r²SCAN gives Y3Pt2Zn [P4/mmm, No. 123] a shear modulus of 39.5 GPa, a Young's modulus of 104 GPa, a Poisson ratio of 0.32, a density of 9.29 g/cm³, a hydrostatic bulk modulus of 95.9 GPa and a universal anisotropy index of 0.07.

r2SCAN+rVV10 predicts that hexagonal lanthanum tribromide has a shear modulus of 16.7 GPa, a Young's modulus of 42.9 GPa, a Poisson ratio of 0.29, a density of 5.08 g/cm³, a hydrostatic bulk modulus of 31.8 GPa and a universal anisotropy index of 1.0. Experiment gives LaBr3 (P63/m) a density of 5.07 g/cm³.

r2SCAN+U predicts that BaCoTeO6 [C2] has a shear modulus of 45.7 GPa, a Young's modulus of 120 GPa, a Poisson ratio of 0.31, a density of 5.38 g/cm³, a hydrostatic bulk modulus of 99.4 GPa and a universal anisotropy index of 1.2.

r²SCAN gives Ca3Pb [Pm-3m, No. 221] a shear modulus of 28.8 GPa, a Young's modulus of 65.2 GPa, a Poisson ratio of 0.13, a density of 4.25 g/cm³, a hydrostatic bulk modulus of 29.6 GPa and a universal anisotropy index of 0.06.

r²SCAN predicts that MoSb2Se [P2_1/c, No. 14] has a shear modulus of 29.2 GPa, a Young's modulus of 72.9 GPa, a Poisson ratio of 0.25, a density of 6.84 g/cm³, a hydrostatic bulk modulus of 46.4 GPa and a universal anisotropy index of 0.88.

r²SCAN gives MgZr2Ir2 [Immm, No. 71] a shear modulus of 43.1 GPa, a Young's modulus of 119 GPa, a Poisson ratio of 0.37, a density of 10.6 g/cm³, a hydrostatic bulk modulus of 157 GPa and a universal anisotropy index of 1.7.

r2SCAN+rVV10 gives ordered Cd0.5Zn0.5Te [Cm, No. 8] a shear modulus of 18.3 GPa, a Young's modulus of 48.6 GPa, a Poisson ratio of 0.33, a density of 5.76 g/cm³, a hydrostatic bulk modulus of 47.1 GPa and a universal anisotropy index of 0.82.

r²SCAN gives TaPdPt4 [C2/m, No. 12] a shear modulus of 93.1 GPa, a Young's modulus of 249 GPa, a Poisson ratio of 0.34, a density of 19.1 g/cm³, a hydrostatic bulk modulus of 258 GPa and a universal anisotropy index of 0.60.

r2SCAN+U gives CoFeO(PO4) [Pnma, No. 62] a shear modulus of 55.0 GPa, a Young's modulus of 147 GPa, a Poisson ratio of 0.34, a density of 4.27 g/cm³, a hydrostatic bulk modulus of 150 GPa and a universal anisotropy index of 0.89.

r²SCAN gives BaPdAl9 [P63/mmc] a shear modulus of 38.5 GPa, a Young's modulus of 98.7 GPa, a Poisson ratio of 0.28, a density of 3.83 g/cm³, a hydrostatic bulk modulus of 72.8 GPa and a universal anisotropy index of 0.43.

r2SCAN+U gives NiScO(BO3) [Pmc2_1, No. 26] a shear modulus of 67.7 GPa, a Young's modulus of 178 GPa, a Poisson ratio of 0.32, a density of 4.17 g/cm³, a hydrostatic bulk modulus of 161 GPa and a universal anisotropy index of 0.54.

r²SCAN gives Cu2ZrTeS2 [C2/m, No. 12] a shear modulus of 14.6 GPa, a Young's modulus of 38.7 GPa, a Poisson ratio of 0.33, a density of 5.36 g/cm³, a hydrostatic bulk modulus of 28.0 GPa and a universal anisotropy index of 12.

r²SCAN predicts that MnCN2 (manganese(II) carbodiimide) [R-3m, No. 166] has a shear modulus of 32.3 GPa, a Young's modulus of 87.7 GPa, a Poisson ratio of 0.36, a density of 3.46 g/cm³, a hydrostatic bulk modulus of 93.2 GPa and a universal anisotropy index of 4.2.

r²SCAN gives LiTaF6 (lithium hexafluorotantalate) [R-3, No. 148] a shear modulus of 19.1 GPa, a Young's modulus of 38.0 GPa, a Poisson ratio of 0.00, a density of 4.71 g/cm³, a hydrostatic bulk modulus of 9.7 GPa and a universal anisotropy index of 1.9.

r²SCAN gives FrKN4 [I4_1/amd, No. 141] a shear modulus of 7.0 GPa, a Young's modulus of 18.9 GPa, a Poisson ratio of 0.34, a density of 3.77 g/cm³, a hydrostatic bulk modulus of 19.5 GPa and a universal anisotropy index of 17.

r²SCAN gives LiErW2O8 [P2/c, No. 13] a shear modulus of 39.9 GPa, a Young's modulus of 105 GPa, a Poisson ratio of 0.32, a density of 7.75 g/cm³, a hydrostatic bulk modulus of 88.5 GPa and a universal anisotropy index of 2.3.

r²SCAN predicts that CaPtGa2 [Cmcm] has a shear modulus of 34.0 GPa, a Young's modulus of 87.6 GPa, a Poisson ratio of 0.29, a density of 8.17 g/cm³, a hydrostatic bulk modulus of 60.3 GPa and a universal anisotropy index of 1.5.

r²SCAN predicts that RhIr3Ge4 [Pm, No. 6] has a shear modulus of 66.9 GPa, a Young's modulus of 179 GPa, a Poisson ratio of 0.33, a density of 13 g/cm³, a hydrostatic bulk modulus of 169 GPa and a universal anisotropy index of 1.6.

r²SCAN gives Ti2S [Pnnm, No. 58] a shear modulus of 92.0 GPa, a Young's modulus of 231 GPa, a Poisson ratio of 0.25, a density of 4.84 g/cm³, a hydrostatic bulk modulus of 157 GPa and a universal anisotropy index of 0.24. Experiment gives it a density of 4.6 g/cm³.

r²SCAN gives LaFeNiAs2 [I-4m2, No. 119] a shear modulus of 40.0 GPa, a Young's modulus of 105 GPa, a Poisson ratio of 0.31, a density of 7.36 g/cm³, a hydrostatic bulk modulus of 90.6 GPa and a universal anisotropy index of 0.83.

r²SCAN gives Cu2SiSeS2 [Imm2] a shear modulus of 36.1 GPa, a Young's modulus of 94.5 GPa, a Poisson ratio of 0.31, a density of 4.46 g/cm³, a hydrostatic bulk modulus of 81.8 GPa and a universal anisotropy index of 0.72.

r²SCAN predicts that Ca3Ti2O7 [I4/mmm, No. 139] has a shear modulus of 97.2 GPa, a Young's modulus of 244 GPa, a Poisson ratio of 0.26, a density of 3.79 g/cm³, a hydrostatic bulk modulus of 167 GPa and a universal anisotropy index of 0.07. Measurements on Ca3Ti2O7 (Cmc21) find a density of 3.75 g/cm³ (annealed at 1200 C).

r²SCAN predicts that Ir2CrGa [I4/mmm, No. 139] has a shear modulus of 126 GPa, a Young's modulus of 324 GPa, a Poisson ratio of 0.29, a density of 15.3 g/cm³, a hydrostatic bulk modulus of 253 GPa and a universal anisotropy index of 0.54.

r²SCAN gives HoNi4As2 [P4_2/mnm, No. 136] a shear modulus of 69.8 GPa, a Young's modulus of 183 GPa, a Poisson ratio of 0.31, a density of 9.49 g/cm³, a hydrostatic bulk modulus of 163 GPa and a universal anisotropy index of 0.20.